Compound  Case  Theory  Remark  Greatest force pulling the departing fragment back [eV/Å]  Rise of the departing fragment at the greatest force [Å]
aminated monoclinic HfO2(001), with 3.8 bridging NH2 and 3.8 bridging OH per nm², then modified (NH2 replaced by Cl: 3.8 per nm²)  recoil ejection of HfCl from the surface, kick along the outward normal to the group HfCl as a whole with ligands that it shared with its neighbours, which has 5 Hf-O and 1 Cl-Hf bonds to the surface and whose Hf lies 2.26 Å below the highest atom, 1.06 nm² cell at 0 K, one trajectory after a recoil of 14.53 eV, the departing fragment being the kicked atoms with any ligands that hung on them, less any that have broken away  r2SCAN molecular dynamics  may be off, as the trajectory didn't conserve energy well  6.06  0.82
initially bare Al(111), then modified (added Cl: 3.6 per nm²)  recoil ejection of Cl from the surface, kick along the outward normal to the Cl atom, which has 1 Cl-Al bond to the surface and is outermost, 0.83 nm² cell at 0 K, one trajectory after a recoil of 4.139 eV, the departing fragment being the kicked atoms with any ligands that hung on them, less any that have broken away  r2SCAN molecular dynamics  -  2.50  1.83